compound & space group & method & electron band mass [m_e] \\
\hline
AsSb3Se4Te2 & R3m & HSE06 & 0.11 \\
MgCd3Zn2S6 & P3m1 & r2SCAN & 0.20 \\